Calculations on I4/mmm La2O2Te(103) on P63/mmc BaAgP(0001) with r²SCAN+rVV10 with HSE06 band edges yield a valence band offset (La$_2$O$_2$Te relative to BaAgP) of -2.39 eV and a conduction band offset (La$_2$O$_2$Te relative to BaAgP) of -0.512 eV.

Calculations on a film of tetragonal PbClF(001) on tetragonal BaTiO$_3$(100) with r²SCAN+rVV10 with HSE06 band edges yield a valence band offset (PbClF relative to BaTiO$_3$) of -1.31 eV and a conduction band offset (PbClF relative to BaTiO$_3$) of -0.311 eV.

Calculations on a film of tetragonal ZnGa$_2$S$_4$(100) on cubic BeSe(100) with r²SCAN+rVV10 with HSE06 band edges yield a valence band offset (ZnGa$_2$S$_4$ relative to BeSe) of -0.787 eV and a conduction band offset (ZnGa$_2$S$_4$ relative to BeSe) of -0.550 eV.

With r²SCAN+rVV10 with HSE06 band edges, we obtain for P-4m2 InGaAs2(001) [zincblende (100)] on F-43m GaAs(100), fit 2 a valence band offset (InGaAs$_2$ relative to GaAs) of 0.0812 eV and a conduction band offset (InGaAs$_2$ relative to GaAs) of -0.666 eV.

With r²SCAN+rVV10 with HSE06 band edges, we obtain for a film of perovskite YCrO$_3$(001) on cubic Si(110) a valence band offset (YCrO$_3$ relative to Si) of -2.36 eV and a conduction band offset (YCrO$_3$ relative to Si) of 0.959 eV.

Calculations on Fm-3m CeO2(110) on F-43m ZnSe(110) with r²SCAN+rVV10 with HSE06 band edges yield a valence band offset (CeO$_2$ relative to ZnSe) of -2.14 eV and a conduction band offset (CeO$_2$ relative to ZnSe) of -1.01 eV.

With r²SCAN+rVV10 with HSE06 band edges, we obtain for Pnma TcP3(100) on P63/mmc MoTe2(0001) a valence band offset (TcP$_3$ relative to MoTe$_2$) of -0.0194 eV and a conduction band offset (TcP$_3$ relative to MoTe$_2$) of -0.278 eV.

Calculations on a film of zinc-blende ZnTe(110) on tetragonal Ba$_2$CaWO$_6$(112) with r²SCAN+rVV10 with HSE06 band edges yield a valence band offset (ZnTe relative to Ba$_2$CaWO$_6$) of 2.63 eV and a conduction band offset (ZnTe relative to Ba$_2$CaWO$_6$) of 0.414 eV.

With r²SCAN+rVV10 with HSE06 band edges, we obtain for a film of perovskite LaLuO$_3$(100) on orthorhombic LaInO$_3$(100) a valence band offset (LaLuO$_3$ relative to LaInO$_3$) of -0.156 eV and a conduction band offset (LaLuO$_3$ relative to LaInO$_3$) of 2.05 eV.

With r²SCAN+rVV10 with HSE06 band edges, we obtain for a film of palmierite-type Ba$_3$V$_2$O$_8$(0001) on cubic BaSnO$_3$(100) a valence band offset (Ba$_3$V$_2$O$_8$ relative to BaSnO$_3$) of -0.967 eV and a conduction band offset (Ba$_3$V$_2$O$_8$ relative to BaSnO$_3$) of 1.79 eV.

Calculations on a film of cubic CdS(110) on cuprite Cu$_2$O(110) with r²SCAN+rVV10 with HSE06 band edges yield a valence band offset (CdS relative to Cu$_2$O) of -0.819 eV and a conduction band offset (CdS relative to Cu$_2$O) of -0.661 eV.

Calculations on a film of cubic CrN(100) on orthorhombic CaZrO$_3$(010) with r²SCAN+rVV10 with HSE06 band edges yield a valence band offset (CrN relative to CaZrO$_3$) of 2.71 eV and a conduction band offset (CrN relative to CaZrO$_3$) of -1.31 eV.